DFT results

Formula  Symmetry  Case  Method  Result
LaNi₃Si₂ (101̄0) surface  #194  film thickness 3.4 Å  PBEsol  work function 4.25 eV
LaCrCl₂F₄  #139  -  RS-DDH  net spin moment 0.38 Bohr magnetons per atom